DFT results

orthorhombic InY$_4$Ge$_3$ (Pmm2, No. 25) by r²SCAN => ratio of absorption cross-section to particle volume for a small sphere suspended in water at wavelengths of 400 to 700 nm 13 μm²/μm³, ratio of absorption cross-section to particle volume for a small sphere suspended in water at wavelengths of 700 to 1350 nm 8.2 μm²/μm³
tetragonal Y$_5$BSe$_4$ (I4/m, No. 87) by r²SCAN => ratio of absorption cross-section to particle volume for a small sphere suspended in water at wavelengths of 400 to 700 nm 17 μm²/μm³, ratio of absorption cross-section to particle volume for a small sphere suspended in water at wavelengths of 700 to 1350 nm 17 μm²/μm³
tetragonal Pt$_5$SiBi (P4/mmm, No. 123) by r²SCAN => ratio of absorption cross-section to particle volume for a small sphere suspended in water at wavelengths of 400 to 700 nm 11 μm²/μm³, ratio of absorption cross-section to particle volume for a small sphere suspended in water at wavelengths of 700 to 1350 nm 3.1 μm²/μm³
monoclinic Au$_6$ScY$_2$ (C2/m, No. 12) by r²SCAN => ratio of absorption cross-section to particle volume for a small sphere suspended in water at wavelengths of 400 to 700 nm 19 μm²/μm³, ratio of absorption cross-section to particle volume for a small sphere suspended in water at wavelengths of 700 to 1350 nm 7.0 μm²/μm³
tetragonal Ir$_2$MnHf$_3$ (P4/mmm, No. 123) by r²SCAN => ratio of absorption cross-section to particle volume for a small sphere suspended in water at wavelengths of 400 to 700 nm 11 μm²/μm³, ratio of absorption cross-section to particle volume for a small sphere suspended in water at wavelengths of 700 to 1350 nm 6.1 μm²/μm³
trigonal Ga$_2$Ru$_2$YLa (P$\bar{3}$m1, No. 164) by r²SCAN => ratio of absorption cross-section to particle volume for a small sphere suspended in water at wavelengths of 400 to 700 nm 15 μm²/μm³, ratio of absorption cross-section to particle volume for a small sphere suspended in water at wavelengths of 700 to 1350 nm 4.0 μm²/μm³
tetragonal Zn$_2$Pd$_4$TiMg (P4/mmm, No. 123) by r²SCAN => ratio of absorption cross-section to particle volume for a small sphere suspended in water at wavelengths of 400 to 700 nm 16 μm²/μm³, ratio of absorption cross-section to particle volume for a small sphere suspended in water at wavelengths of 700 to 1350 nm 6.5 μm²/μm³
CaIrSn (P-62m) by r²SCAN => ratio of absorption cross-section to particle volume for a small sphere suspended in water at wavelengths of 400 to 700 nm 19 μm²/μm³, ratio of absorption cross-section to particle volume for a small sphere suspended in water at wavelengths of 700 to 1350 nm 4.5 μm²/μm³